- bare Ir(111), ordered monolayer of the alkyne C10H18 (R-C≡CH → RCC* + ½ H2, R = octyl), 4.49 molecules per nm², 2 per cell: rev-vdW-DF2 (remark: this kind of calculation missed its lab check) monolayer thickness (top atom of the uncoated surface to top atom of the molecules, excluding H) 10.1 Å
- aqueous cleavage of the Si-O bond of Si(OH)F2-OH by two HF, extra explicit H2O: 3, etchant: 1 mol/L, preassociated, mechanism: associative, path: alternative to lowest found: LC-ωPBE-D3(BJ)/SMD//B3LYP-D4 (remark: this method missed its lab check) Δ‡G at 25 °C (greatest increase from the reactants or any preceding local minimum) 42.8 kJ mol⁻¹
- fluorinated m-HfO₂(1̄11) with 18.3 F/nm², reaction Hf(HCOO)4* → Hf vacancy + Hf(HCOO)4(g) at a top Hf atom (originally bonded to 6 F; already out on the surface, 6.3 Å from its lattice site), 1.31 nm² supercell with the surface rebuilt: RPBE//r2SCAN+rVV10 (remark: not checked against measurements; the last uptake includes an O atom's return to its site; the surface has many rebuilt forms, and lower ones may exist; the surface is metastable, as it has a lower form) E_des(etch product) 0.77 eV
- corundum (Al₂O₃), Zr substitutional on Al complexed with a Zn substitutional on Al, charge 0, atom: Zr with 6 O at 2.03 to 2.07 Å, part of the defect: HSE06 ΔSCF on r2SCAN geometries (remark: such values missed their lab check, which had only other elements) Zr 3d core-level binding energy shift relative to substitutional Zr on the Al site in charge state +1 -0.72 eV
- pristine Ni(111), ordered monolayer of the phosphonic acid C12H27O3P (R-PO(OH)2 → RPO3* + H2, R = dodecyl), packing density 3.85 molecules/nm², 1 per supercell: r2SCAN+rVV10 on rev-vdW-DF2 geometries (remark: this kind of calculation missed its lab check; such changes were mostly too negative) work function difference (coated minus uncoated) -0.34 eV
- *C₂H₆ → *C₂H₅ + *H on NiAl(100) (Al-terminated): harmonic transition-state theory on r2SCAN+rVV10//rev-vdW-DF2 (remark: the same calculation in rev-vdW-DF2 missed its lab check on barriers) log10(k_f/s⁻¹) at 200 °C 2.9, log10(k_f/s⁻¹) at 300 °C 4.2, log10(k_f/s⁻¹) at 400 °C 5.2, log10 k_b (s⁻¹ per site, unit coverages) at 300 °C -1.2, common logarithm of the reaction probability per molecule striking the surface from the gas at 300 °C -7.8
- α-cristobalite SiO₂(101) slab bearing 4.9 single silanols (≡Si-OH) per square nanometer of surface, band of the O-H stretch of weakly hydrogen-bonded OH bonded to Si (one mode per cell) at the reacting site before the step Ta-O-H* + HfCl4 → Ta-O-HfCl3* + HCl (earlier: TaCl5 binds at O-H and loses Cl as HCl, then H2O replaces the grafted group's Cl with OH, releasing HCl (four times)), slab model with a cell area of 1.6 nm²: r2SCAN+rVV10 (remark: such values missed their lab check in r2SCAN+rVV10; rough for a hydrogen-bonded group) anharmonic vibrational frequency in the Morse approximation 3483 cm-1
- monoclinic ZrO2 [P21/c], interstitial O, net spin 0 μB at charge +2 and 1 μB at charge +1: HISS (remark: one charge is never the lowest (negative U); this method missed its lab check) (2+/+) defect level above the top of the valence band 1.55 eV, (2+/+) defect level below the bottom of the conduction band 4.59 eV
- gaseous BBr3(CO), name: tribromo(carbonyl)boron: G0W0@ωB97X-D3(BJ)//ωB97X-D3(BJ) IE of occupied level 7, numbered from the top with degenerate levels merged 18.6 eV, IE of occupied level 8, numbered from the top with degenerate levels merged 19.7 eV
- MgO [Fm-3m], F on O's site next to Sc on Mg's site, charge +1, spin 1/2, about C2v symmetry, nucleus: O with 6 Mg at 2.09 to 2.10 Å, 4.7 Å from the atom with the most spin, mean of 2 alike: r2SCAN on HSE06 geometries (remark: in a test radical the isotropic part was over 25% off the all-electron value) Fermi contact hyperfine coupling a_iso of ¹⁷O -1.91 MHz, ¹⁷O dipolar hyperfine coupling T (A∥ = a_iso + 2T) -0.20 MHz
- gas-phase dissociative electron attachment e⁻ + InCl2(iPr-amd) → InCl2 + iPr-amd⁻, iPr-amd: N,N'-diisopropylacetamidinato: PBE0-D3(BJ)//ωB97X-D3(BJ) (remark: not checked against measurements) thermochemical onset at 0 K 1.74 eV
- gaseous TeCl(OSiMe3), name: chloro(trimethylsiloxo)tellurium: ωB97M-V without VV10//ωB97X-D3(BJ) (remark: not checked against measurements) orientationally averaged static electronic polarizability 17.5 Å³
- rutile TiO₂ [P4₂/mnm, #136], H interstitial defect complexed with a Mg substitutional on Ti, charge -1, atom: O with 1 H at 0.98 Å, 1 Mg at 2.07 Å and 2 Ti at 2.09 Å, 1.0 Å from the defect: PBEsol ΔSCF on r2SCAN geometries (remark: such values missed their lab check) ΔE_B(O 1s) relative to the perfect crystal 1.38 eV
- encounter complex in the gas-phase protolytic reaction of Ru(OH)F₄ with H₂O yielding Ru(OH)₂F₃ and HF, spin quartet: r2SCAN-D4//ωB97X-D3(BJ) (remark: not checked against measurements) relative enthalpy ΔH at 298 K (isolated reactants taken as zero) -120.2 kJ mol⁻¹
- crystalline BP (F-43m) containing 3.12 Cd_B impurities per hundred B sites (1.3×10²¹ cm⁻³), periodic dopants in the neutral charge state, lattice vectors of the r2SCAN-relaxed undoped host, spin-orbit effects omitted: LAK on r2SCAN geometries (remark: not checked against measurements; its carriers are neither clearly free nor bound) CBM shift upon doping, with host-core alignment 0.073 eV, spectral weight retained by the conduction band edge 93 %, CBM weight on Cd 2.0 %
- cubic BN [F4̄3m, #216], mode I cleavage on (111), fracture surfaces ending in B and N layers respectively, originally 1.56 Å apart: r2SCAN+rVV10 on r2SCAN geometries (remark: not checked against measurements; may depend on the slab's thickness; the slab has begun to turn into another phase) relaxed cleavage energy (sum over both faces, 1×1 cell) 12.18 J/m^2
- Ge(110), with one F on each top Ge atom, etch step H(g) → H (on the site's own Ge), with the surface's Ge-Ge parted (the first reaction of H• near the Ge-Ge back bond of (*Ge)(*GeF)GeF2; once the site has reacted with 1 F2), 1.36 nm² cell: HSE06-D3(BJ)//r2SCAN+rVV10 with a CCSD(T) cluster correction (remark: not checked against measurements) ΔE from the separated reactants to the product -1.40 eV
- gaseous NbO2, name: niobium dioxide: G0W0@ωB97X-D3(BJ)//ωB97X-D3(BJ) (remark: not checked against measurements) IE of occupied level 1, numbered from the top with degenerate levels merged 7.9 eV, IE of occupied level 2, numbered from the top with degenerate levels merged 10.7 eV, IE of occupied level 3, numbered from the top with degenerate levels merged 11.7 eV, IE of occupied level 4, numbered from the top with degenerate levels merged 12.1 eV, IE of occupied level 5, numbered from the top with degenerate levels merged 12.5 eV, IE of occupied level 6, numbered from the top with degenerate levels merged 13.0 eV
- WF₆(ads) → WF₅(ads) + F(ads) on WSi₂(112) (tetragonal, Si termination, W precoverage 18.5 nm⁻²), periodic surface cell of 1.24 square nanometres: optB88-vdW//rev-vdW-DF2 (remark: the same calculation in rev-vdW-DF2 missed its lab check on clean surfaces' barriers; an adsorbed state may be short-lived; it may split as it lands; the layer is metastable; only an estimate, as no saddle converged) E_TS − E_IS, with the adsorbed reactant as initial state 0.03 eV
- amorphous In-Ga oxide (In:Ga = 1:5), Ga atom (bonded to 4 O; 2.22 Å from the defect) at interstitial H (charge -1; as a hydroxyl; nearest metals Ga at 2.2 Å, Ga at 2.4 Å, In at 2.7 Å, In at 3.0 Å and Ga at 3.2 Å): HSE06 on r2SCAN geometries (remark: such values missed their lab check; a learned potential made the glass; metals trap two of the electrons, and in HSE06 such forms are almost never as stable as charge +1; includes a lasting rearrangement of the glass) gallium-71 quadrupolar coupling C_Q -13.0 MHz
- Si solute at the bcc W Σ13 (431)[1̄11] STGB, W-site substitution, solute areal density 3.91 nm⁻²: PBEsol + Landauer transport (remark: the same calculation in r2SCAN missed its lab check on pure metals' clean boundaries; the solute changed the boundary's structure; the functionals differ widely on the added resistance; may not be converged) ΔRA relative to the clean boundary 0.050 fΩ m², resistance-area product 1.37 fΩ m², mean reflection coefficient for electrons 55.4 %, conductance per area from the Landauer formula 0.4046 ×10¹⁵ S/m²
- a-InGaZnO (In:Ga:Zn = 1:4:1), O atom (bonded to 2 Ga and 1 Zn; 3.15 Å from the defect) at an O vacancy holding one H (charge +1; as H on metal; the missing O was bonded to 3 Ga; nearest metals Ga at 1.8 Å, Ga at 2.0 Å, Ga at 2.5 Å, Ga at 3.4 Å and In at 3.6 Å): LAK on r2SCAN geometries (remark: such values missed their lab check; a learned potential made the glass) NQCC C_Q for ¹⁷O -4.83 MHz
- reaction 2 Ni(CH2CHCH2)Cp(g) + 2 SiHCl3(g) → Ni2Si(s) + 2 CpH(g) + SiCl2(g) + 3 C2H2(g) + 4 HCl(g): ωB97M(2) with measured sublimation enthalpies and rev-vdW-DF2's formation energy of the solid (remark: the same calculation in ωB97M-V missed its lab check) change in enthalpy on reaction, ΔH, at 298 K 10.73 eV
- Al₂O₃ on SiO₂ (both amorphous), O atom (bonded to 3 Al at 1.80 to 1.81 Å; 2.7 Å from the defect's centre; 0.5 Å into the amorphous Al2O3 from the interface) at interstitial H (charge -1; 1.4 Å into the amorphous SiO2 from the interface) in a stack: DFT-HSE06 (remark: one small model of the interface) IAO partial charge on O in the ground state -0.91 e
- reaction H2* → 2 H* on Si-terminated MnP-type RhSi(011) (axes b < a < c) precovered with 18.9 F per nm², periodic surface cell of 1.58 square nanometres: rev-vdW-DF2 (remark: not checked against measurements; the surface itself rearranges; the layer rearranges into a lower form than its reference; an adsorbed state may be short-lived; the layer has a lower arrangement that the search missed; may include a further rebuilding of the surface) reaction energy with each species adsorbed separately 4.65 eV
- aqueous oxidation of Si(OH)₂F-CH₃ (low-k organosilicate cluster model) at its Si-C bond by peracetic acid (PAA), microsolvated by 3 additional H2O, etchant at 1 M, multistep oxidative route, not the lowest identified: LC-ωPBE-D3(BJ)/SMD//B3LYP-D4 (remark: this method missed its lab check) Δ‡G at 25 °C (greatest increase from the reactants or any preceding local minimum) 182.5 kJ mol⁻¹
- near-interface H interstitial in Al₂O₃/Ge(001), 2.2 Å into the Ge from interface 2, the lower (001) face of Ge against Al2O3, bonded to 1 O at charge +1, bonded to 1 Ge at charge -1: DFT-HSE06 (remark: one site in one model; a metastable level; this method missed its lab check) thermodynamic transition level ε(0/-1) relative to the Ge valence band maximum 0.26 eV, depth of the (0/-1) transition level below the Ge conduction band edge 0.41 eV, ε(0/-1) − E_VBM, a-Al₂O₃ 2.51 eV, (0/-1) charge transition level below the CBM of amorphous Al₂O₃ 2.92 eV
- GaP (gallium phosphide), H interstitial defect complexed with a H interstitial defect, charge 0, atom: P with 4 Ga at 2.35 to 2.39 Å, 2.8 Å from the defect: PBEsol ΔSCF on r2SCAN geometries (remark: such values missed their lab check, which had only other elements; one k-point can split like atoms by about 0.3 eV) ΔE_B(P 2p) relative to the perfect crystal -0.04 eV
- amorphous ZrSiO₄ network, one Ne atom, at one cell's bottleneck, in a ring of 2 Zr, 3 Si and 5 O atoms, centred 1.86 Å from the nearest atom of the undisturbed glass, closest contact Ne to O 2.29 Å: r2SCAN+rVV10 (remark: a learned potential made the glass) length of the diffusive jump over the energy barrier 4.6 Å, net displacement of the most displaced host atom in the barrier-crossing event 0.1 Å, E_TS − E(shallower site) for that single hop at coarser settings 1.24 eV, diffusion barrier of that individual hop from its more stable site, with coarser settings 1.28 eV
- one calcium atom on free-standing monolayer 1H-MoSe₂ with one molybdenum vacancy: r2SCAN+rVV10 (remark: not checked against measurements; a trap on the path costs more to leave; leaving the opening costs more) penetration barrier through the sheet from the landing site 0.37 eV
- splitting of CH₃OH* into CH₃* and OH* on the (321) face of molybdenum with preadsorbed bromine at 6.3 × 10¹⁴ cm⁻², periodic surface cell of 1.11 square nanometres: RPBE//rev-vdW-DF2 (remark: not checked against measurements) reaction energy with each species adsorbed separately -1.26 eV
- gas-phase dissociative electron attachment e⁻ + PMe2(NiPr2) → PMe2⁻ + NiPr2: PBE0-D3(BJ)//ωB97X-D3(BJ) (remark: not checked against measurements) thermochemical onset at 0 K 2.30 eV